Computed values

- PaURh2 (F-43m): r²SCAN average volume per atom 18 Å3/atom
- (C8H12N2)(Br2) (Immm): r2SCAN+D4 enthalpy of formation -0.1 eV per atom
- Tl2SeBr6 (I4/m): r2SCAN+rVV10 average volume per atom 30 Å3/atom
- Ga₃Pt₄Zn₅ (P4̄3m, cubic): r²SCAN magnetic moment 0.0 Bohr magnetons per atom
- BeO₄W (F4̄3m, cubic): r²SCAN bulk elastic modulus 90 GPa
- double perovskite MnO₆ReSr₂: r²SCAN volumetric mass density 6.73 g/cm³, decomposition energy ΔE_d (compound minus competing phases) 1 meV per atom, E_coh 5.64 eV per atom, N(E_F) 0.30 per eV per atom
- Cl₂Zn (Pnma, orthorhombic): HSE theoretical minimum direct band gap 5.23 eV
- RbFeCl3 (Imm2): GGA-PBE volumetric mass density 3.09 g/cm³, decomposition energy ΔE_d (compound minus competing phases) 3 meV per atom, E_coh 3.29 eV per atom
- CsO₃Pt (P6₃/mmc, hexagonal): vdW-DF3-opt2 average volume per atom 18 Å3/atom
- Cl₆Mn₂Rh (Pnnm, orthorhombic): r2SCAN+rVV10 largest local moment 4.34 μ_B, saturation magnetisation μ_0M_s 0.00 T, energy by which FM order is favored over the best competing order -9 meV per magnetic atom
- Be₂MgNb₂S₆ (Pm, monoclinic): r²SCAN enthalpy of formation -1.3 eV per atom
- ZrCo4Al (F-43m): r²SCAN enthalpy of formation -0.3 eV per atom